Calculations on AgKO₃SZn₃ (No. 8) with PBEsol (remark: doubtful: the cell and its end members may not have kept one structure) yield a ΔH_mix relative to KAgZn₃O₄ (Cm) and KAgZn₃S₄ (Cm) of 34.73 meV atom⁻¹.
Calculations on AgKOS₃Zn₃ (No. 8) with PBEsol (remark: doubtful: the cell and its end members may not have kept one structure) yield a ΔH_mix relative to KAgZn₃O₄ (Cm) and KAgZn₃S₄ (Cm) of 34.78 meV atom⁻¹.